Calculated properties

1. single gas-phase pair of neutral Zn atoms, lowest state found, E(AB) − E(A) − E(B): scalar-relativistic ωB97M-V (remark: not checked against measurements) E$_{int}$ at R = 2 Å 1.837 eV, E$_{int}$ at R = 2.2 Å 0.906 eV, E$_{int}$ at R = 2.4 Å 0.445 eV, E$_{int}$ at R = 2.6 Å 0.210 eV, E$_{int}$ at R = 2.8 Å 0.088 eV
2. isolated neutral Ti–Ba atom pair, lowest state found, E(AB) − E(A) − E(B): scalar-relativistic Hartree-Fock (remark: not checked against measurements) E$_{int}$ at R = 0.7 Å 650.0 eV, E$_{int}$ at R = 0.8 Å 416.4 eV, E$_{int}$ at R = 0.9 Å 279.2 eV, E$_{int}$ at R = 1 Å 187.5 eV, E$_{int}$ at R = 1.1 Å 125.3 eV, E$_{int}$ at R = 1.2 Å 85.74 eV